{"compound": "GeSi7", "space_group": "P-43m, no. 215", "method": "PBE", "a-axis length [Å]": 5.499, "density ρ [g/cm³]": 2.688, "average nearest-neighbor distance [Å]": 2.377, "shortest bond length from Ge to its first coordination sphere [Å]": 2.409, "distance from germanium to the furthest atom in its first coordination sphere [Å]": 2.409}
{"compound": "Cd4HgS5 (cadmium mercury sulfide)", "space_group": "P3m1, no. 156", "system": "uniaxially strained by +0.8% along [0001]", "method": "PBEsol", "a-axis length [Å]": 4.128, "unit-cell parameter c [Å]": 33.93, "density ρ [g/cm³]": 5.378, "average nearest-neighbor distance [Å]": 2.531, "shortest bond length from Hg to its first coordination sphere [Å]": 2.544, "distance from mercury to the furthest atom in its first coordination sphere [Å]": 2.550, "measured": "unstrained Cd4HgS5 (phase not stated): density = 5.492 g/cm³ (orthorhombic, calculated from X-ray cell)"}
{"compound": "Hf5CN4", "space_group": "R-3m", "method": "PBE", "a-axis length [Å]": 3.227, "unit-cell parameter c [Å]": 39.41, "density ρ [g/cm³]": 13.46, "average nearest-neighbor distance [Å]": 2.268, "shortest bond length from N to its first coordination sphere [Å]": 2.263, "distance from nitrogen to the furthest atom in its first coordination sphere [Å]": 2.319}
{"compound": "Cu2CdSnTe2S2", "space_group": "Fmm2, no. 42", "system": "ε_biax = +2% in the (001) plane", "method": "PBEsol", "a-axis length [Å]": 8.435, "lattice constant b [Å]": 8.444, "unit-cell parameter c [Å]": 11.29, "density ρ [g/cm³]": 5.597, "average nearest-neighbor distance [Å]": 2.439, "shortest bond length from Sn to its first coordination sphere [Å]": 2.509}
{"compound": "GeSi3O8", "space_group": "P3, no. 143", "system": "at p = 6 GPa", "method": "r2SCAN", "a-axis length [Å]": 4.788, "unit-cell parameter c [Å]": 8.668, "density ρ [g/cm³]": 2.749, "average nearest-neighbor distance [Å]": 1.606, "shortest bond length from Si to its first coordination sphere [Å]": 1.585, "distance from silicon to the furthest atom in its first coordination sphere [Å]": 1.611}
{"compound": "Pb3Ti2SnO9", "space_group": "P4/mmm", "method": "PBEsol", "a-axis length [Å]": 3.981, "unit-cell parameter c [Å]": 11.88, "density ρ [g/cm³]": 8.648, "average nearest-neighbor distance [Å]": 2.124}
{"compound": "TaNbTe8 (tantalum niobium telluride)", "space_group": "P422, no. 89", "method": "PBE", "a-axis length [Å]": 6.633, "unit-cell parameter c [Å]": 6.928, "density ρ [g/cm³]": 7.053, "average nearest-neighbor distance [Å]": 2.900}
{"compound": "In2GaP3 (indium gallium phosphide)", "space_group": "Imm2, no. 44", "system": "uniaxially strained by -0.8% along [001]", "method": "r2SCAN", "a-axis length [Å]": 4.067, "lattice constant b [Å]": 12.22, "unit-cell parameter c [Å]": 5.724, "density ρ [g/cm³]": 4.577, "average nearest-neighbor distance [Å]": 2.426, "shortest bond length from Ga to its first coordination sphere [Å]": 2.359}